compound  space group  method  result
MgCdS<sub>2</sub>  P-4m2  HSE06  computed least direct gap 3.15 eV; density 3.47 g/cm³; energy above competing phases 13 meV/atom
Na<sub>5</sub>SbO<sub>5</sub>  C2  r2SCAN  formation energy -1.7 eV/atom